First-principles data

Calculations on BHOC(CH₃)(CHC(CH₃)(O))* → BH* + acac* on Rh(211) (acac: acetylacetonate) with rev-vdW-DF2 (remark: further bonds break past the saddle) yield a B-O separation at the saddle point for the dissociating bond of 2.10 Å, a TS imaginary mode frequency with a frozen slab (absolute value) of 172 cm^-1, a q_Bader(ads) at the TS of -0.43 e and a change in forward activation energy on including zero-point energy of -0.02 eV.